When the (001) face of Sc$_{2}$Mn$_{3}$Al (space group C2) is calculated with DFT (r2SCAN), the vacuum work function is 3.5 eV. We ran HSEsol on CaTi(BO3)2 (space group R-3) and found that its calculated band gap is 5.0 eV. We ran r²SCAN+rVV10 on Pr$_{3}$BiTe$_{2}$ (space group Cmmm) and found that its shear modulus of elasticity is 30 GPa and its E-modulus is 77 GPa. When the (100) face of NdMoO$_{4}$Br (space group P$\bar{1}$) is calculated with DFT (r2SCAN), the specific surface energy is 0.3 J m-2. When Dy$_{2}$Fe$_{14}$Al$_{3}$ (space group R3m) is calculated with DFT (r2SCAN), the ΔE$_{f}$ is -0.1 eV per atom. We ran a thermal average over PBEsol's bands (fitted to HSE06's) on MgGa$_{2}$SiN$_{4}$ (space group I$\bar{4}$2m) and found that its conduction-band conductivity mass m*$_{σ}$ based on HSE06 band energies is 0.300 m_0. We ran r²SCAN+rVV10 on ZrBi$_{2}$ (space group Pnnm) and found that its bulk modulus B is 78 GPa. When Tc2N (space group P63/mmc) is calculated with DFT (r2SCAN), the lowest principal value of ρ$_{e}$-ph at room temperature from r2SCAN with any correction for spin-orbit interaction is 23.18 μΩ-cm. When NbGaSi (space group Cmcm) is calculated with isotropic Eliashberg theory in r²SCAN, the r2SCAN superconducting transition temperature from isotropic Eliashberg theory including any spin-orbit correction is 0.0 K. We ran DFT (r2SCAN) on bismuth(III) arsenate (space group P2$_{1}$/c) and found that its ε$_{∞}$ (r2SCAN) is 4.56. When ullmannite-type IrSbSe (space group P2$_{1}$3) is calculated with hybrid DFT (HSE06), the calculated lowest direct bandgap is 2.07 eV. When the (001) face of orthorhombic Naples yellow (space group Ima2) is calculated with DFT (r2SCAN) (remark: may be polar), the specific surface energy is 1.0 J m-2.